DFT results

Calculations on hexagonal CuDy3GeS7 (P6_3) with hybrid DFT (HSE06) yield an optical dielectric constant of 6.70, a refractive index n of 2.59, a birefringence δ of 0.030, a below-bandgap Fresnel reflectance of 0.196 and an electronic polarisability of 38.1 Å³ per formula unit.